r2SCAN predicts that an O atom (bonded to 2 In and 1 Zn; 2.77 Å from the defect) at interstitial H (charge -1; as H on metal; nearest metals Zn at 1.7 Å, Zn at 1.7 Å, In at 2.6 Å, Ga at 3.3 Å and Zn at 3.3 Å) in amorphous InGaZnO4 (remark: such values missed their lab check; a learned potential made the glass; usually not the lowest form at this charge) has a ¹⁷O C_Q of 4.96 MHz and a quadrupolar asymmetry parameter η_Q of 0.54.
HSE06-D3(BJ)//r²SCAN+rVV10 predicts that the reaction O-H* + SiH2I2 → O-SiH2I* + HI (first ligand exchange) on α-cristobalite SiO2(101) with 4.9 Q3 silanols (single Si-OH) per nm² (1.63 nm² slab cell) (remark: r2SCAN+rVV10 missed its lab check on barriers) has a barrier height referenced to the adsorbed state of 0.70 eV, a transition-state energy relative to the separated reactants of 0.03 eV, a ΔE‡_rev (adsorbed products) of 0.80 eV and a ΔE‡_overall, largest rise from any state to a subsequent one, desorption step included of 0.70 eV.